Computed values

Within r2SCAN+rVV10 with HSE06 band edges, Te_Hg in cubic ordered Mg0.75Hg0.25Te (P-43m) (remark: further charges may be stable) is found to have an emission width at 300 K (electron capture at charge +1) of 0.40 eV.
Within r2SCAN+rVV10 with HSE06 band edges, Mg on Sc's site in ScOCl (Pmmn) (in the growth that favours it most) (remark: further charges may be stable) is found to have a formation energy with Fermi level at valence band top (charge +3) of 2.46 eV, a formation energy with Fermi level at valence band top (charge +1) of 2.46 eV, a formation energy with Fermi level at valence band top (charge 0) of 1.99 eV and a formation energy with Fermi level at valence band top (charge -1) of 3.27 eV.
Within r2SCAN with HSE06 band edges, V_F in orthorhombic SrSF (Cmce) is found to have a transition level above valence band (+1/-1) of 0.44 eV, a transition level below conduction band (+1/-1) of 2.29 eV, a transition level above valence band (-1/-2) of 2.08 eV, a transition level below conduction band (-1/-2) of 0.64 eV, a transition level above valence band (-2/-3) of 2.40 eV and a transition level below conduction band (-2/-3) of 0.32 eV.
monoclinic zinc aluminum oxide ZnAl4O7 (201) (C2/c) (top layer Al, then O, Al and 2 O) was studied in DFT-r2SCAN, where its filled surface states above valence top equals 0.13 eV, its empty surface states below conduction bottom equals 0.39 eV and its tensile surface stress averaged over directions equals 2.3 N/m.
The (010) surface of La5Mo2O12 (P1) (ending in 3 O (out of 4 O) over 2 La, from the bulk band edges) was studied in DFT-HSE06, where its electron affinity equals 2.22 eV.
Within r2SCAN with HSE06 band edges, H_i in thortveitite-type Sc2Ge2O7 (C2/m) (in the growth that favours it most) (remark: The perfect crystal gains by a distortion that a defect or a carrier set off in another calculation, so it is probably unstable at 0 K, and these numbers are for the undistorted form) is found to have a formation energy with Fermi level at valence band top (charge +1) of -2.80 eV and a formation energy with Fermi level at valence band top (charge -1) of 5.72 eV.
Within DFT-r2SCAN, tetragonal NbEuNaKO5 (001) (P4/nmm) (top layer a half-occupied layer of K, then O) is found to have a surface energy of 0.64 J/m2.
Within DFT-r2SCAN, the (0001) surface of LaZnSn (P63/mmc) (ending in half a plane of La over Sn) is found to have a surface energy of 1.21 J/m2.
Within DFT-HSE06, a N_O-Ga_Mg pair in rock-salt MgO (remark: Ga_Mg–N_O(+4) may not be converged) is found to have a net spin moment (charge +4) of 0 μB.
Within CCSD(T) embedded in RPA+, Br hopping between interstitial positions in zinc-blende BAs (q=-1) (remark: The region's orbitals weren't clearly set apart from the rest in both structures, so the two regions may not be alike; The program warned of embedding_orbital_count_uncertain; this method missed its lab check) is found to have a migration barrier (in all three dimensions) of 1.11 eV.
triclinic silver zinc gallium sulfide AgZn3GaS5 (021) (P1) (top layer AgZn3GaS4, then S) was studied in DFT-r2SCAN, where its mean surface energy equals 0.46 J/m², its filled surface states above valence top equals 0.34 eV and its mean tensile surface stress averaged over directions equals 0.1 N/m.
Within DFT-r2SCAN, monoclinic scandium zirconium nitride ScZr5N4 (100) (C2/m) (top layer Zr2N, then ScZrN2) is found to have a tensile surface stress averaged over directions of 3.2 N/m.
A N_O-Cl_O pair in alpha-Al2O3 was studied in DFT-HSE06 (remark: shallow levels aren't counted), where its lowest stable charge equals 0 e.
The (0001) surface of Cs6K3AlSb4 (P63/mmc) (ending in half a plane of Cs over K3AlSb3, from the bulk band edges) was studied in DFT-HSE06, where its electron affinity equals 0.88 eV.
BaRu6O12 (P4/n) was studied in DFT-r2SCAN, where its nearest neighbours (Ru–O) equals 1.90 Å and its nearest neighbours (Ba–O) equals 2.72 Å.
Within r2SCAN with HSE06 band edges, Sn_As in skutterudite CoAs3 (in the growth that favours it most) is found to have a formation energy with Fermi level at valence band top (charge 0) of 0.34 eV and a formation energy with Fermi level at valence band top (charge -1) of 0.34 eV.
Mg_Sc in rhombohedral ScInB2O6 (R-3) was studied in r2SCAN with HSE06 band edges (remark: further charges may be stable), where its zero phonon line (electron capture at charge 0) equals 4.71 eV, its relaxation energy (electron capture at charge 0) equals 1.18 eV, its mean phonon energy (electron capture at charge 0) equals 91 meV, its lower bound on the Huang Rhys factor (electron capture at charge 0) equals 13.0, its classical barrier to nonradiative capture (electron capture at charge 0) equals 2.63 eV and its emission peak if radiative (electron capture at charge 0) equals 3.53 eV.
Ga_Y in orthorhombic yttrium gallium sulfide Y3GaS6 (Cmc21) (site 8b at 0.18 0.4 0.09) was studied in DFT-HSE06 (remark: further charges may be stable), where its transition level above valence band (+2/0) equals 1.19 eV, its transition level below conduction band (+2/0) equals 1.91 eV, its transition level above valence band (0/-2) equals 2.29 eV and its transition level below conduction band (0/-2) equals 0.80 eV.
Sr3Cu2O5 (Immm) was studied in DFT-r2SCAN, where its formation energy equals -2.16 eV/atom.
V_Hf in orthorhombic rubidium lithium hafnium sulfide RbLiHfS3 (Cmcm) (in the growth that favours it most) was studied in r2SCAN with HSE06 band edges (remark: further charges may be stable), where its formation energy with Fermi level at valence band top (charge +4) equals 1.38 eV, its formation energy with Fermi level at valence band top (charge +3) equals 1.12 eV, its formation energy with Fermi level at valence band top (charge +2) equals 0.90 eV, its formation energy with Fermi level at valence band top (charge +1) equals 1.90 eV, its formation energy with Fermi level at valence band top (charge 0) equals 2.27 eV and its formation energy with Fermi level at valence band top (charge -1) equals 4.22 eV.
The (10-10) surface of SrCo2Al9 (P6/mmm) (ending in half a plane of SrAl over 2 Al) was studied in DFT-r2SCAN, where its outer atoms move out from slab middle (Sr) equals -0.46 Å and its outer atoms move out from slab middle (Al) equals 0.11 Å.
Within DFT-r2SCAN, monoclinic TbCsP4O12 (P21) is found to have a formation energy of -2.67 eV/atom.
A Se_P-S_P pair in ZB InP was studied in DFT-HSE06, where its binding energy (positive if they attract) (S_P(+1) + Se_P(+1) → S_P–Se_P(+2)) equals -0.28 eV.
Within r2SCAN+rVV10, a random alloy of TeS (25.3% S) (P3121) is found to have a formation energy of 0.05 eV/atom.